1. α-cristobalite SiO2(101) surface with 4.9 single silanols/nm², etch step (*O)3Si(OCH3) + H2O(g) → (*O)2Si(OCH3)(OH) + *OH (H2O breaking the Si-O back bond), 1.63 nm² cell: r2SCAN+rVV10 Si-O distance at the transition state (a bond that the reaction forms) 1.81 Å, O-H distance at the transition state (a bond that the reaction forms) 1.06 Å, oxygen–hydrogen separation in the transition state for the bond that breaks 1.42 Å, silicon–oxygen separation in the transition state for the bond that breaks 1.86 Å, TS imaginary frequency (lower bound) 327 cm⁻¹